Relaxed structures from a DFT study of interstitial O near the interface of amorphous HfO2 on amorphous SiO2

They can include metastable forms and reference structures, such as a clean host or a free molecule. Learned potentials proposed many of the starting structures, and made any amorphous part.

A periodic cell (Hf40O151Si35, charge +1, net moment 1 μB), relaxed in r2SCAN:
226
Lattice="11 0 0 0 11 0 0 0 24.3671" pbc="T T T"
O 7.033 3.651 0.099
Si 8.018 2.353 0.198
Hf 8.046 7.326 0.167
Hf 3.3 10.735 0.22
O 0.82 8.659 0.506
O 1.206 3.271 0.555
O 7.063 1.218 0.94
Hf 4.363 7.59 0.859
O 9.329 2.785 1.102
Hf 10.595 4.612 1.127
O 1.588 0.26 1.268
O 6.27 8.019 1.251
Hf 10.81 10.295 1.255
O 9.065 8.696 1.407
O 8.735 5.781 1.486
Hf 7.281 10.067 1.485
O 3.983 0.863 1.855
O 3.398 9.251 1.852
O 9.09 0.124 1.992
Hf 2.253 2.103 2.034
O 0.64 5.892 2.262
O 3.476 6.667 2.413
O 4.215 3.356 2.481
Hf 5.677 1.938 2.684
O 0.249 9.124 2.948
O 5.819 10.764 2.918
O 0.236 1.549 3
O 7.411 2.981 2.986
Hf 9.278 1.858 3.122
Hf 1.697 7.628 3.146
Hf 7.925 4.937 3.232
O 9.857 4.095 3.274
O 7.576 9.159 3.319
O 1.668 3.561 3.389
Hf 9.373 8.312 3.432
Hf 3.716 10.445 3.489
Hf 4.003 5.053 3.638
O 5.998 5.469 3.627
O 2.582 1.032 3.922
Hf 0.392 5.076 4.296
O 8.374 6.682 4.309
O 8.184 0.584 4.368
O 10.958 7.145 4.412
O 2.871 8.676 4.402
O 2.229 6.005 4.546
O 5.388 1.687 4.621
Hf 6.639 10.117 4.833
Hf 1.182 2.131 4.914
O 4.655 10.204 5.234
O 10.059 2.208 5.281
O 3.854 3.869 5.296
O 9.335 9.131 5.335
O 0.995 10.012 5.324
O 7.696 4.427 5.442
O 6.146 8.184 5.424
O 4.511 6.265 5.575
O 0.38 0.157 5.702
Hf 6.563 6.22 5.659
O 1.247 3.954 5.798
O 10.181 5.311 6.014
Hf 9.105 0.32 6.14
Hf 4.138 8.358 6.118
Hf 9.835 7.286 6.225
Hf 4.433 2.192 6.311
O 2.387 1.693 6.588
Hf 9.144 3.602 6.608
Hf 2.764 5.164 6.565
O 7.251 10.673 6.691
O 8.038 6.806 7.05
O 8.32 1.851 7.167
O 0.456 7.871 7.215
O 3.127 7.033 7.398
O 2.74 9.754 7.389
O 4.865 0.584 7.539
Hf 0.765 9.877 7.519
O 5.886 2.921 7.559
O 9.744 10.32 7.803
O 3.42 3.696 7.917
O 5.074 8.749 7.899
O 10.952 3.076 7.986
O 1.304 5.422 8.079
O 5.809 5.796 8.093
Hf 6.711 1.053 8.258
Hf 1.793 2.263 8.486
O 8.766 4.259 8.499
O 0.784 0.53 8.738
Hf 7.788 6.066 8.942
Hf 1.761 7.285 8.871
Hf 4.025 10.349 8.96
Hf 5.083 4.044 9.194
Hf 10.801 4.637 9.264
O 9.784 6.505 9.259
Hf 4.927 7.39 9.356
O 3.286 1.276 9.485
O 0.51 8.924 9.49
O 6.102 10.483 9.595
O 8.407 1.24 9.663
O 3.211 8.503 9.668
O 6.962 7.644 9.803
Hf 9.979 10.974 9.779
O 3.676 5.863 9.878
O 5.948 2.25 10.01
O 6.827 4.702 10.212
O 1.352 3.511 10.276
Hf 7.926 3.019 10.617
O 1.025 6.244 10.553
O 9.076 9.331 10.611
O 9.817 3.729 10.919
Hf 10.411 7.734 10.867
O 3.982 3.678 10.968
Hf 7.059 9.385 11.008
O 3.889 10.598 11.249
O 10.79 0.895 11.253
O 5.14 8.351 11.293
Hf 4.147 1.693 11.369
Hf 2.572 5.062 11.472
Hf 0.25 2.64 11.934
O 8.998 6.701 11.888
O 7.37 10.95 12.137
Si 4.19 9.327 12.204
O 2.355 1.921 12.337
O 7.788 2.51 12.467
O 0.344 8.016 12.545
O 5.393 1.568 12.864
Si 6.964 1.223 13.041
O 1.059 4.367 12.97
O 3.498 5.93 12.977
O 7.281 8.254 12.98
O 2.95 8.71 13.029
Si 8.418 7.1 13.323
O 5.239 9.778 13.392
O 0.337 1.945 13.813
Si 1.865 1.464 13.857
O 2.03 10.896 13.999
O 7.734 5.893 14.142
Si 0.074 7.686 14.099
O 9.676 4.198 14.23
Si 6.174 8.702 14.151
O 9.471 7.848 14.306
Si 0.266 4.623 14.419
Si 4.333 6.067 14.351
O 5.37 7.336 14.386
Si 2.339 9.385 14.39
O 7.378 0.943 14.573
O 5.08 4.639 14.575
O 0.458 6.209 14.588
O 2.819 2.223 14.891
O 0.989 8.706 14.939
Si 8.424 4.782 15.115
O 7.045 9.411 15.312
O 3.425 9.333 15.584
O 7.238 3.832 15.712
O 3.475 6.322 15.719
O 0.726 3.96 15.815
Si 7.64 10.894 15.752
Si 5.621 3.944 15.947
O 9.194 10.977 16.229
O 4.961 2.494 16.273
Si 3.409 2.047 16.386
O 9.161 5.457 16.382
O 0.302 1.501 16.835
O 3.101 0.556 16.897
O 6.812 0.319 17.063
Si 0.902 3.009 17.11
Si 3.364 9.984 17.065
O 5.097 4.875 17.187
Si 4.216 6.251 17.171
Si 10.006 0.712 17.435
O 2.505 2.972 17.367
O 5.324 7.411 17.404
O 4.753 9.882 17.803
Si 8.945 5.75 17.949
O 2.353 9.124 17.987
O 7.632 6.603 18.146
O 9.154 1.852 18.247
Si 6.174 10.419 18.222
O 3.113 6.527 18.323
O 0.162 3.529 18.463
O 10.213 6.579 18.485
O 7.033 9.083 18.547
Si 6.455 7.568 18.553
O 10.373 10.604 18.563
O 8.711 4.385 18.773
Si 2.602 7.908 19.043
Si 9.694 3.151 19.066
O 6.002 0.312 19.532
O 1.225 7.598 19.763
Si 10.677 7.242 19.872
O 5.914 7.139 20.024
Si 9.912 10.222 20.072
O 3.647 8.389 20.204
O 9.879 8.615 20.212
O 8.454 10.804 20.443
Si 7.049 0.54 20.717
O 9.692 2.91 20.685
O 7.223 2.127 20.853
O 10.444 6.17 21.076
Si 4.742 7.553 21.063
O 10.964 10.899 21.11
Si 8.393 2.884 21.658
O 3.972 6.259 21.663
O 7.845 4.349 22.061
O 6.372 10.968 22.06
O 5.439 8.474 22.232
Si 0.446 0.317 22.581
O 1.001 1.857 22.589
Si 10.654 6.559 22.636
O 1.034 7.476 22.576
O 5.216 4.202 22.669
O 2.606 4.099 22.756
Si 3.892 5.13 22.839
O 1.743 10.266 22.934
Si 6.15 9.71 23.01
O 8.596 2.061 23.064
Si 6.691 4.61 23.181
O 9.421 7.426 23.163
Si 1.973 2.801 23.498
Si 1.617 8.643 23.488
O 6.749 6.138 23.627
O 10.778 5.309 23.675
O 3.205 8.595 23.809
O 7.514 9.32 23.806
O 10.433 10.979 23.768
O 3.086 1.792 24.127
O 3.931 5.92 24.242
O 5.254 10.226 24.286

A periodic cell (Hf40O151Si35, charge +2), relaxed in r2SCAN:
226
Lattice="11 0 0 0 11 0 0 0 24.3671" pbc="T T T"
O 7.015 3.654 0.104
Hf 8.039 7.34 0.149
Si 8.002 2.358 0.196
Hf 3.287 10.732 0.226
O 0.793 8.651 0.494
O 1.191 3.278 0.569
Hf 4.357 7.594 0.859
O 7.053 1.224 0.955
O 9.312 2.796 1.102
Hf 10.584 4.622 1.117
Hf 10.786 10.285 1.233
O 1.569 0.251 1.279
O 6.263 8.03 1.257
O 9.06 8.703 1.411
O 8.728 5.795 1.477
Hf 7.265 10.07 1.489
O 3.966 0.86 1.867
O 3.376 9.249 1.866
O 9.088 0.131 2.002
Hf 2.236 2.091 2.034
O 0.637 5.886 2.274
O 3.471 6.665 2.417
O 4.189 3.363 2.5
Hf 5.66 1.941 2.681
O 0.254 9.128 2.947
O 5.8 10.764 2.927
O 0.233 1.574 2.984
O 7.394 2.993 2.989
Hf 9.252 1.874 3.118
Hf 7.92 4.953 3.205
Hf 1.702 7.627 3.159
O 9.839 4.109 3.267
O 7.572 9.169 3.325
O 1.61 3.533 3.431
Hf 9.37 8.318 3.435
Hf 3.695 10.441 3.504
Hf 4.021 5.074 3.641
O 6 5.492 3.626
O 2.569 1.041 3.921
Hf 0.375 5.074 4.297
O 8.373 6.681 4.308
O 8.167 0.598 4.37
O 10.954 7.146 4.417
O 2.894 8.65 4.414
O 5.388 1.694 4.624
O 2.227 5.991 4.551
Hf 6.632 10.131 4.836
Hf 1.167 2.09 4.944
O 10.041 2.237 5.257
O 3.851 3.873 5.299
O 9.322 9.125 5.34
O 4.644 10.218 5.253
O 7.684 4.433 5.444
O 6.146 8.194 5.427
O 1.075 10.039 5.357
O 4.514 6.269 5.582
O 0.312 0.175 5.66
Hf 6.576 6.229 5.658
O 1.264 3.951 5.806
O 10.19 5.304 6.018
Hf 9.118 0.316 6.125
Hf 4.153 8.365 6.123
Hf 9.843 7.294 6.229
Hf 4.446 2.203 6.313
O 2.405 1.685 6.595
Hf 9.121 3.607 6.601
Hf 2.796 5.183 6.575
O 7.249 10.678 6.696
O 8.046 6.801 7.051
O 8.347 1.844 7.175
O 0.477 7.885 7.201
O 2.761 9.724 7.433
Hf 0.768 9.905 7.449
O 3.188 7.033 7.453
O 4.871 0.596 7.555
O 5.905 2.919 7.565
O 9.75 10.31 7.796
O 10.984 3.106 7.941
O 3.434 3.704 7.918
O 5.096 8.776 7.904
O 1.312 5.448 8.054
O 5.82 5.794 8.096
Hf 6.739 1.05 8.263
Hf 1.811 2.269 8.494
O 8.781 4.258 8.5
O 0.792 0.543 8.698
Hf 1.744 7.308 8.863
Hf 7.798 6.068 8.951
Hf 4.062 10.369 8.992
Hf 5.101 4.042 9.21
O 9.8 6.514 9.234
Hf 10.81 4.649 9.254
Hf 4.929 7.385 9.326
O 3.3 1.288 9.494
O 0.495 8.937 9.492
O 6.119 10.49 9.603
O 8.428 1.226 9.665
O 3.202 8.534 9.656
O 6.955 7.643 9.797
Hf 10.008 10.945 9.77
O 3.686 5.876 9.9
O 5.96 2.249 10.018
O 6.844 4.695 10.211
O 1.361 3.519 10.261
O 1.028 6.244 10.531
Hf 7.944 3.007 10.617
O 9.074 9.329 10.623
O 9.832 3.731 10.902
Hf 10.408 7.733 10.863
O 3.99 3.684 10.974
Hf 7.064 9.377 11.021
O 10.834 0.899 11.22
O 5.115 8.356 11.267
O 3.902 10.613 11.256
Hf 4.162 1.707 11.397
Hf 2.581 5.073 11.482
Hf 0.259 2.646 11.925
O 8.98 6.691 11.856
O 7.369 10.947 12.141
Si 4.187 9.329 12.205
O 2.364 1.933 12.343
O 7.818 2.499 12.466
O 0.352 7.977 12.538
O 5.414 1.582 12.879
O 1.058 4.365 12.972
O 3.495 5.934 12.99
O 7.27 8.236 12.967
O 2.941 8.716 13.018
Si 6.983 1.223 13.052
Si 8.407 7.076 13.3
O 5.246 9.768 13.383
O 0.333 1.943 13.802
Si 1.864 1.464 13.859
O 2.012 10.893 13.98
O 7.726 5.87 14.118
Si 0.069 7.668 14.096
O 9.678 4.194 14.23
Si 6.178 8.694 14.155
O 9.464 7.825 14.279
Si 0.265 4.615 14.428
Si 4.332 6.064 14.366
O 5.37 7.334 14.396
Si 2.323 9.385 14.381
O 7.397 0.939 14.579
O 5.075 4.634 14.581
O 0.463 6.2 14.6
O 2.818 2.21 14.898
O 0.972 8.707 14.925
Si 8.419 4.777 15.111
O 7.058 9.406 15.303
O 3.411 9.336 15.569
O 7.238 3.824 15.709
O 3.476 6.318 15.734
O 0.725 3.945 15.818
Si 7.66 10.884 15.755
Si 5.623 3.935 15.95
O 9.214 10.964 16.223
O 4.965 2.483 16.271
Si 3.413 2.04 16.395
O 9.146 5.471 16.372
O 0.315 1.489 16.838
O 3.108 0.55 16.909
O 6.837 0.308 17.07
Si 0.908 3 17.119
Si 3.368 9.977 17.057
O 5.098 4.862 17.194
Si 4.217 6.238 17.186
Si 10.017 0.702 17.436
O 2.512 2.971 17.369
O 5.331 7.392 17.42
O 4.776 9.861 17.758
Si 8.947 5.745 17.946
O 2.365 9.117 17.984
O 9.162 1.841 18.244
O 7.633 6.589 18.172
Si 6.183 10.406 18.218
O 3.117 6.521 18.339
O 0.17 3.517 18.471
O 10.215 6.578 18.476
Si 6.46 7.558 18.574
O 7.038 9.072 18.558
O 10.373 10.593 18.566
O 8.719 4.374 18.76
Si 2.603 7.907 19.047
Si 9.698 3.141 19.066
O 5.988 0.297 19.528
O 1.221 7.606 19.761
Si 10.673 7.243 19.865
O 5.912 7.14 20.045
Si 9.902 10.217 20.072
O 3.646 8.394 20.209
O 9.87 8.61 20.216
O 8.444 10.802 20.444
Si 7.035 0.536 20.711
O 9.681 2.904 20.686
O 7.208 2.123 20.847
O 10.441 6.168 21.069
Si 4.734 7.556 21.073
O 10.955 10.898 21.111
Si 8.378 2.88 21.653
O 3.956 6.266 21.673
O 7.835 4.345 22.063
O 6.357 10.971 22.059
O 5.425 8.473 22.253
Si 0.438 0.326 22.576
O 0.993 1.864 22.596
Si 10.649 6.563 22.624
O 1.03 7.481 22.567
O 5.205 4.207 22.671
O 2.596 4.105 22.772
Si 3.882 5.135 22.844
O 1.733 10.273 22.942
Si 6.137 9.718 23.013
O 8.575 2.059 23.065
Si 6.681 4.612 23.179
O 9.419 7.432 23.156
Si 1.96 2.809 23.508
Si 1.606 8.647 23.482
O 6.745 6.141 23.629
O 10.774 5.318 23.672
O 3.191 8.602 23.821
O 7.504 9.333 23.812
O 10.42 10.991 23.764
O 3.063 1.797 24.156
O 3.93 5.925 24.25
O 5.243 10.232 24.296

A periodic cell (Hf40O151Si35), relaxed in r2SCAN:
226
Lattice="11 0 0 0 11 0 0 0 24.3671" pbc="T T T"
O 7.029 3.68 0.082
Si 8.001 2.375 0.202
Hf 8.028 7.355 0.151
Hf 3.281 10.755 0.253
O 0.766 8.697 0.442
O 1.187 3.309 0.551
O 7.042 1.244 0.941
Hf 4.323 7.604 0.898
O 9.315 2.814 1.092
Hf 10.588 4.647 1.149
O 6.236 8.023 1.233
Hf 10.792 10.307 1.249
O 1.569 0.275 1.288
O 9.022 8.725 1.393
O 8.708 5.822 1.478
Hf 7.267 10.092 1.492
O 3.969 0.874 1.862
O 3.371 9.272 1.882
O 9.078 0.153 1.984
Hf 2.244 2.143 2.047
O 0.629 5.921 2.281
O 3.439 6.668 2.44
O 4.211 3.368 2.49
Hf 5.665 1.942 2.709
O 0.216 9.082 2.888
O 5.789 10.772 2.929
O 0.242 1.62 2.977
O 7.397 3.005 2.975
Hf 9.278 1.899 3.117
O 9.835 4.148 3.248
Hf 7.893 4.969 3.219
Hf 1.671 7.639 3.205
O 7.556 9.17 3.309
O 1.672 3.618 3.392
Hf 9.355 8.308 3.422
Hf 3.66 10.468 3.536
O 5.967 5.479 3.634
Hf 3.97 5.05 3.665
O 2.63 1.147 3.911
O 8.165 0.61 4.349
Hf 0.379 5.076 4.326
O 8.35 6.686 4.307
O 10.938 7.153 4.432
O 2.886 8.664 4.432
O 5.413 1.7 4.649
O 2.207 6.02 4.599
Hf 6.632 10.13 4.834
Hf 1.176 2.129 4.936
O 10.014 2.318 5.225
O 1.164 10.166 5.186
O 3.857 3.871 5.322
O 9.301 9.124 5.308
O 4.644 10.222 5.252
O 7.668 4.441 5.443
O 6.142 8.194 5.431
O 0.225 0.266 5.519
O 4.5 6.274 5.599
Hf 6.553 6.228 5.685
O 1.25 3.953 5.82
O 10.17 5.34 6.035
Hf 9.121 0.352 6.103
Hf 9.832 7.334 6.241
Hf 4.149 8.363 6.152
Hf 4.443 2.188 6.334
O 2.4 1.659 6.591
Hf 9.116 3.629 6.59
Hf 2.769 5.176 6.602
O 7.263 10.668 6.689
O 8.043 6.82 7.063
O 8.336 1.861 7.165
O 0.467 8.003 7.178
Hf 0.861 10.024 7.178
O 3.179 7.028 7.469
O 2.78 9.657 7.452
O 4.864 0.569 7.564
O 5.898 2.898 7.581
O 9.818 10.303 7.715
O 3.421 3.689 7.934
O 5.11 8.744 7.922
O 0 3.089 7.993
O 1.283 5.52 8.055
O 5.843 5.774 8.078
Hf 6.739 1.01 8.257
Hf 1.815 2.247 8.492
O 8.803 4.255 8.5
O 0.86 0.494 8.607
Hf 1.708 7.428 8.825
Hf 7.798 6.042 8.949
Hf 4.03 10.331 8.989
Hf 5.112 4.021 9.229
Hf 10.836 4.654 9.243
O 9.796 6.511 9.263
Hf 4.929 7.367 9.359
O 3.3 1.262 9.515
O 8.447 1.13 9.638
O 0.452 8.966 9.593
O 6.107 10.457 9.607
O 3.22 8.469 9.726
Hf 10.117 10.814 9.692
O 6.962 7.6 9.83
O 3.804 5.781 9.915
O 5.972 2.206 10.029
O 6.874 4.636 10.195
O 1.393 3.546 10.27
O 1.081 6.289 10.521
Hf 7.99 2.927 10.566
O 9.077 9.288 10.634
O 9.848 3.714 10.898
Hf 10.422 7.701 10.899
O 4 3.639 11.006
Hf 7.078 9.366 11.001
O 10.877 0.914 11.095
O 5.158 8.33 11.313
O 3.9 10.578 11.271
Hf 4.184 1.67 11.386
Hf 2.6 5.066 11.443
Hf 0.278 2.62 11.886
O 9.006 6.657 11.926
Si 4.197 9.299 12.214
O 7.357 10.898 12.177
O 2.374 1.886 12.339
O 7.852 2.449 12.43
O 0.351 7.982 12.587
O 5.428 1.573 12.893
Si 6.994 1.204 13.043
O 1.053 4.35 12.963
O 3.498 5.919 12.985
O 7.285 8.229 12.998
O 2.947 8.687 13.033
Si 8.417 7.075 13.347
O 5.223 9.756 13.42
Si 1.848 1.43 13.839
O 0.32 1.909 13.767
O 1.987 10.86 14.006
Si 0.071 7.649 14.132
O 9.662 4.173 14.242
O 7.723 5.878 14.176
Si 6.175 8.685 14.157
O 9.468 7.82 14.34
Si 0.257 4.589 14.405
Si 4.331 6.054 14.354
O 5.372 7.319 14.408
Si 2.329 9.355 14.391
O 7.412 0.943 14.583
O 5.075 4.623 14.583
O 0.446 6.17 14.618
O 2.791 2.179 14.894
O 0.999 8.661 14.973
Si 8.418 4.759 15.13
O 7.045 9.401 15.319
O 3.425 9.326 15.579
O 7.23 3.808 15.728
O 3.471 6.303 15.726
O 0.717 3.916 15.8
Si 7.648 10.88 15.752
Si 5.613 3.923 15.949
O 9.2 10.947 16.239
O 4.946 2.474 16.268
Si 3.395 2.025 16.383
O 9.155 5.427 16.403
O 0.303 1.474 16.841
O 3.098 0.54 16.918
O 6.822 0.308 17.067
Si 0.896 2.987 17.105
Si 3.365 9.967 17.06
O 5.089 4.851 17.194
Si 4.21 6.229 17.175
Si 10.005 0.69 17.441
O 2.498 2.956 17.365
O 5.315 7.389 17.416
O 4.761 9.863 17.787
Si 8.934 5.73 17.965
O 2.354 9.105 17.979
O 9.153 1.834 18.247
O 7.613 6.572 18.163
Si 6.178 10.402 18.215
O 3.106 6.505 18.328
O 0.157 3.512 18.458
O 10.191 6.574 18.499
O 7.035 9.063 18.542
Si 6.446 7.552 18.563
O 10.37 10.588 18.574
O 8.707 4.365 18.792
Si 2.596 7.891 19.037
Si 9.694 3.131 19.071
O 5.997 0.291 19.528
O 1.215 7.586 19.748
Si 10.668 7.237 19.882
O 5.906 7.141 20.038
Si 9.908 10.22 20.086
O 3.637 8.387 20.194
O 9.881 8.614 20.229
O 8.443 10.79 20.449
Si 7.04 0.535 20.714
O 9.694 2.889 20.689
O 7.224 2.123 20.826
O 10.438 6.17 21.089
Si 4.73 7.566 21.07
O 10.958 10.918 21.11
Si 8.384 2.877 21.652
O 3.957 6.279 21.675
O 7.836 4.346 22.032
O 6.352 10.992 22.06
O 5.416 8.508 22.222
O 1.035 7.503 22.543
Si 0.448 0.346 22.579
O 1 1.887 22.577
Si 10.651 6.591 22.644
O 5.211 4.221 22.656
O 2.602 4.122 22.762
Si 3.889 5.148 22.851
O 1.75 10.298 22.913
Si 6.122 9.737 23.016
O 8.566 2.064 23.062
Si 6.691 4.628 23.157
O 9.415 7.463 23.152
Si 1.96 2.828 23.507
Si 1.608 8.676 23.461
O 6.76 6.162 23.572
O 10.776 5.355 23.693
O 10.431 0.02 23.761
O 3.186 8.611 23.828
O 7.489 9.346 23.801
O 3.064 1.817 24.142
O 3.939 5.934 24.254
O 5.231 10.256 24.287

A periodic cell (Hf40O151Si35, charge -1, net moment 1 μB), relaxed in r2SCAN:
226
Lattice="11 0 0 0 11 0 0 0 24.3671" pbc="T T T"
O 7.113 3.749 0.095
Hf 8.011 7.417 0.142
Si 8.027 2.394 0.205
Hf 3.26 10.843 0.3
O 1.227 3.398 0.526
O 0.847 8.835 0.56
O 7.003 1.298 0.897
Hf 4.297 7.655 0.937
O 9.356 2.811 1.089
Hf 10.589 4.666 1.11
O 6.215 8.059 1.208
O 1.585 0.479 1.364
O 8.684 5.872 1.436
O 9.015 8.741 1.409
Hf 10.857 10.429 1.448
Hf 7.298 10.13 1.492
O 9.004 0.231 1.898
O 4.024 0.95 1.878
O 3.423 9.375 1.871
Hf 2.445 2.395 2.062
O 0.601 5.942 2.223
O 4.443 3.389 2.446
O 3.432 6.794 2.532
Hf 5.771 1.924 2.713
O 5.818 10.763 2.906
O 7.475 2.97 2.998
O 0.178 9.026 2.977
Hf 9.363 1.905 3.143
O 0.5 2.505 3.071
O 2.201 4.141 3.082
Hf 7.87 4.971 3.125
O 9.775 4.232 3.228
Hf 1.606 7.614 3.3
O 7.563 9.17 3.321
O 10.936 0.543 3.437
Hf 9.316 8.238 3.42
Hf 3.7 10.539 3.507
Hf 3.942 5.069 3.633
O 5.985 5.519 3.574
O 2.631 1.203 3.919
Hf 0.475 4.878 4.214
O 8.293 6.64 4.297
O 8.171 0.582 4.37
O 10.864 6.998 4.386
O 2.715 8.843 4.466
O 5.423 1.63 4.66
O 2.131 6.072 4.731
Hf 6.637 10.14 4.837
Hf 1.056 1.731 5.047
O 9.959 2.256 5.218
O 4.642 10.201 5.226
O 3.987 3.911 5.347
O 9.329 9.015 5.336
O 7.596 4.396 5.427
O 6.123 8.201 5.42
O 4.466 6.327 5.516
O 1.363 3.71 5.598
Hf 6.528 6.228 5.571
O 0.288 0.076 5.955
O 10.24 5.172 6.009
Hf 9.193 0.263 6.09
Hf 4.099 8.371 6.102
Hf 9.863 7.176 6.199
Hf 4.451 2.175 6.322
Hf 9.028 3.583 6.529
Hf 2.77 5.129 6.543
O 2.456 1.574 6.647
O 7.278 10.606 6.696
O 8.04 6.707 7.008
O 8.376 1.774 7.168
O 0.476 7.896 7.153
O 2.729 9.68 7.389
O 4.889 0.534 7.54
O 3.204 6.962 7.465
Hf 0.745 9.922 7.479
O 5.921 2.853 7.595
O 3.418 3.645 7.936
O 5.071 8.724 7.878
O 9.704 10.263 7.868
O 0.031 2.993 7.972
O 1.284 5.41 8.007
O 5.788 5.728 8.096
Hf 6.767 0.947 8.216
Hf 1.831 2.18 8.491
O 8.784 4.183 8.48
O 0.833 0.435 8.844
Hf 1.73 7.289 8.816
Hf 7.776 5.99 8.895
Hf 4.023 10.299 8.934
Hf 5.092 3.976 9.206
Hf 10.818 4.561 9.198
O 9.777 6.437 9.229
Hf 4.905 7.328 9.301
O 3.335 1.228 9.506
O 0.458 8.854 9.533
O 6.113 10.408 9.586
O 8.412 1.14 9.673
O 3.199 8.446 9.678
O 6.949 7.567 9.775
Hf 9.999 10.851 9.806
O 3.727 5.782 9.912
O 5.955 2.181 10.055
O 6.853 4.622 10.191
O 1.38 3.477 10.272
O 1.044 6.192 10.494
Hf 7.957 2.934 10.576
O 9.067 9.228 10.661
Hf 10.407 7.629 10.85
O 9.842 3.676 10.889
O 3.993 3.617 11.003
Hf 7.049 9.306 10.977
O 10.733 0.853 11.3
O 5.141 8.28 11.293
O 3.913 10.547 11.256
Hf 4.211 1.637 11.365
Hf 2.586 5.019 11.442
Hf 0.273 2.593 11.895
O 8.993 6.602 11.906
O 7.351 10.858 12.144
Si 4.197 9.266 12.191
O 2.376 1.862 12.324
O 7.827 2.431 12.438
O 0.365 7.9 12.533
O 5.425 1.515 12.905
Si 6.997 1.157 13.025
O 1.039 4.34 12.961
O 3.49 5.881 12.993
O 7.275 8.184 12.983
O 2.939 8.676 13.017
Si 8.418 7.041 13.323
O 5.226 9.71 13.406
Si 1.877 1.437 13.838
O 0.359 1.942 13.81
O 2.009 10.866 14.021
Si 0.078 7.619 14.085
Si 6.18 8.647 14.148
O 7.731 5.858 14.182
O 9.665 4.149 14.269
O 9.476 7.806 14.292
Si 0.261 4.568 14.409
Si 4.326 6.024 14.357
O 5.371 7.287 14.416
Si 2.329 9.349 14.372
O 7.456 0.889 14.558
O 5.08 4.6 14.6
O 0.441 6.154 14.62
O 2.838 2.189 14.881
O 0.986 8.655 14.919
Si 8.427 4.754 15.149
O 7.058 9.363 15.308
O 3.415 9.296 15.571
O 3.47 6.28 15.732
Si 7.666 10.842 15.744
O 7.241 3.808 15.759
O 0.738 3.924 15.813
Si 5.622 3.915 15.971
O 4.963 2.464 16.298
O 9.206 10.913 16.282
Si 3.409 2.016 16.378
O 9.166 5.442 16.41
O 0.3 1.478 16.838
O 3.092 0.526 16.889
O 6.814 0.291 17.035
Si 3.362 9.954 17.044
Si 0.905 2.983 17.108
O 5.093 4.848 17.21
Si 4.209 6.222 17.183
O 2.508 2.937 17.367
O 5.307 7.388 17.427
Si 10.009 0.701 17.461
O 4.756 9.867 17.777
Si 8.945 5.758 17.97
O 2.356 9.097 17.97
O 9.146 1.863 18.231
O 7.614 6.588 18.153
Si 6.172 10.41 18.204
O 3.099 6.499 18.331
O 0.169 3.512 18.46
O 10.191 6.618 18.505
O 7.023 9.072 18.547
Si 6.442 7.557 18.571
O 10.415 10.657 18.634
O 8.729 4.394 18.799
Si 2.607 7.893 19.04
Si 9.7 3.147 19.07
O 5.997 0.329 19.496
O 1.228 7.607 19.762
Si 10.675 7.28 19.89
O 5.916 7.142 20.047
Si 9.916 10.269 20.134
O 3.658 8.392 20.178
O 9.896 8.66 20.231
O 8.429 10.819 20.424
Si 7.033 0.574 20.692
O 9.702 2.903 20.684
O 7.232 2.16 20.796
O 10.45 6.224 21.098
Si 4.749 7.595 21.084
O 10.907 10.951 21.216
Si 8.386 2.901 21.647
O 3.987 6.319 21.716
O 6.345 0.046 22.035
O 7.838 4.371 22.015
O 5.431 8.569 22.197
O 1.021 1.927 22.602
O 0.995 7.598 22.615
Si 0.438 0.395 22.677
O 2.622 4.172 22.737
O 5.229 4.247 22.704
Si 10.63 6.661 22.655
Si 3.91 5.185 22.892
Si 6.101 9.807 23.013
O 1.76 10.361 22.962
O 8.568 2.085 23.05
O 9.386 7.534 23.128
Si 6.719 4.668 23.167
Si 1.985 2.885 23.508
O 6.769 6.21 23.536
Si 1.609 8.748 23.538
O 10.741 5.4 23.666
O 3.195 8.633 23.839
O 7.466 9.412 23.8
O 10.474 0.089 23.898
O 3.121 1.92 24.159
O 5.187 10.346 24.239
O 3.939 5.955 24.306
